Calculated properties

r²SCAN-D4//ωB97X-D3(BJ) run on gas-phase dissociative ionization e⁻ + ZnEt2(NH3) → ZnEt2⁺ + NH3 + 2 e⁻ (remark: not checked against measurements) finished: thermochemical threshold energy at 0 K = 8.15 eV